Computed values

We ran DD-r2SCAN on an yttrium-for-silicon substitution (YSi) in 4H-silicon carbide (P63mc) (Si_k site, net magnetic moment 1 μB when the charge is 0 and 0 μB when it is -1) (remark: such values missed their lab check) and found that its spectral width of the emission at T = 0 K (e⁻ capture, initial q = 0) is 0.38 eV and its emission bandwidth at 0 K for hole capture by a center of charge -1 is 0.33 eV. When the vacancy-magnesium pair (VAl–MgAl) in AlN (aluminum nitride) (total magnetization (μB): 2 for q = -2, 1 for q = -3) is calculated with DD-r2SCAN (remark: the pair isn't bound at some charges; such values missed their lab check), the spectral width of the emission at T = 0 K (e⁻ capture, initial q = -2) is 0.58 eV and the emission bandwidth at 0 K for hole capture by a center of charge -3 is 0.53 eV. When the manganese-gold pair (Mn(i)–Au(Si)) in Si (silicon) (total magnetization (μB): 3 for q = +1, 4 for q = 0) is calculated with r2SCAN meta-GGA (remark: may be a broken-symmetry spin state; such values missed their lab check), the spectral width of the emission at T = 0 K (e⁻ capture, initial q = +1) is 0.05 eV and the emission bandwidth at 0 K for hole capture by a center of charge 0 is 0.09 eV. We ran HISS on a tellurium-for-oxygen substitution (TeO) in corundum (alumina) (total magnetization (μB): 0 for q = +2, 1 for q = +1) (remark: such values missed their lab check) and found that its spectral width of the emission at T = 0 K (e⁻ capture, initial q = +2) is 0.78 eV and its emission bandwidth at 0 K for hole capture by a center of charge +1 is 0.70 eV.